Calculated properties

According to r2SCAN+rVV10, the etch step (*N)2(*NH)TiF + H2O(g) → (*N)2TiF(OH)···*NH2 (H2O adding across the Ti-N back bond (to *NH); Ti in place of the reacting Si atom) on β-Si3N4(0001) with NH2 and NH coverages of 6.0 and 6.0 nm⁻² (1.50 nm² cell) has a length of the new titanium–oxygen bond in the reaction product of 1.95 Å and a length of the new nitrogen–hydrogen bond in the reaction product of 1.02 Å.
At the r2SCAN+rVV10 level, the reaction O-H* + Ti(NMe2)4 → O-Ti(NMe2)3* + HNMe2 (first ligand exchange) on hydroxylated monoclinic ZrO2(-111) with 4.5×10¹⁴ cm⁻² bridging OH groups (1.33 nm² cell) shows a r(Ti-O), bond formed, in the product geometry of 1.85 Å.
At the r2SCAN+rVV10 level, the reaction O-H* + Ti(NMe2)4 → O-Ti(NMe2)3* + HNMe2 (Ti(NMe2)4 = tetrakis(dimethylamido)titanium) on a-HfO2 with a surface OH coverage of 6.7 per nm² (1.19 nm² cell) (remark: one patch of a glass that a learned potential made; other bonds change too) shows a d_Ti-O (new bond, product state) of 1.83 Å.
According to r2SCAN+rVV10, the reaction OH* + Hacac → acac* + H2O (Hacac = acetylacetone (enol)) on a-TiO2 with a surface OH coverage of 4.1 per nm² (1.46 nm² cell) (remark: one patch of a glass that a learned potential made) has a d_Ti-O (new bond, product state) of 1.98 Å.
At the r2SCAN+rVV10 level, the reaction O-H* + TiBr4 → O-TiBr3* + HBr on a-SiO2 with a surface OH coverage of 4.1 per nm² (1.45 nm² cell) (remark: one patch of a glass that a learned potential made; the slab has a lower form) shows a d_Ti-O (new bond, product state) of 1.81 Å.